DFT results

Calculations on PtLaGe (No. 187) with DFT (r2SCAN) yield a width of the hyperbolic frequency range of 0.00 eV and an absorptive part ε2 of the interband dielectric function averaged from 800 to 2500 nm of 28.
Calculations on Sn3TiO8 (No. 71) with DFT (r2SCAN) yield a Ti 3d PDOS per atom integrated over occupied states of 1.9, a barycentre of the filled part of the Ti 3d band referenced to the valence band edge Ev of -3.31 eV, a Sn 5s PDOS per atom integrated over occupied states of 0.6, a barycentre of the filled part of the Sn 5s band referenced to the valence band edge Ev of -6.69 eV, a Sn 5p PDOS per atom integrated over occupied states of 0.9 and a barycentre of the filled part of the Sn 5p band referenced to the valence band edge Ev of -4.07 eV.